Computed values

Ni18SiSb17 (No. 189); DFT (r2SCAN); ΔE_f: -0.25 eV per atom
Ba3Ca3IrGa2 (P-62m); DFT (r2SCAN); calculated density: 4.68 g/cc; energy relative to competing phases: 106 meV atom⁻¹; energy of cohesion: 3.08 eV per atom; DOS(E_F): 0.75 per eV per atom
GaOCl (No. 29); DFT (r2SCAN); electron effective mass m*: 0.47 m0
NiTi11O24 (No. 47); hybrid DFT (HSE06); calculated band gap E_g: 1.77 eV
Fe3Si4O10(OH)2 (No. 1); r2SCAN+U+rVV10; E_exfol: 15.6 meV/Å^2
NiRh3O8 (Pmmm); DFT (r2SCAN); total magnetic moment per atom: 0.00 μB per atom
V3O (No. 12), (201) face; DFT (r2SCAN); surface energy per unit area: 2.00 J m-2
Li2AgSb (No. 216), (110) face; r2SCAN+rVV10; surface energy per unit area: 0.67 J m-2
Tl3Sc(AsO4)4 (No. 12); r2SCAN+rVV10; volume per atom: 13.5 Å³/atom
Ag4HgGe2S7 (Cc); r2SCAN+rVV10; calculated density: 5.36 g/cc; energy relative to competing phases: 4 meV atom⁻¹; energy of cohesion: 3.36 eV per atom; vs expt.: density 5.321 g/cm³ (monoclinic, X-ray density)
La4PdCu2Si3HCl (No. 160); DFT (r2SCAN); ΔE_f: -1.01 eV per atom
Ba4SrH4(CN2)3 (No. 127); HSEsol; ΔE_f: -0.77 eV per atom